According to DFT-HSE06, La at the Hf position paired with Lu at the Hf position (La_Hf–Lu_Hf) in monoclinic HfO2 has a metastable ε(1−/2−) − E_v of 1.07 eV and a metastable E_c − ε(1−/2−) of 4.62 eV.